Simulation summary

| Crystal | Symmetry | Theory | Bulk modulus B [GPa] |
|---|---|---|---|
| C26H40O2 | P-1 | r2SCAN+rVV10 | 14 |
| Ba3Ga2Ge2 | Immm, orthorhombic | DFT-r2SCAN | 36 |
| Y6FeGe2 | P-62m, hexagonal | DFT-r2SCAN | 63 |
| perovskite KUO3 | - | r2SCAN+U | 146 |
| Sr3AgGa2 | Cmmm | DFT-r2SCAN | 33 |
| Y8C3NS4 | R-3m | DFT-r2SCAN | 115 |
| MnFe3B4 | Pm, monoclinic | DFT-r2SCAN | 216 |
| CoFeF6 | P-1, triclinic | r2SCAN+U | 28 |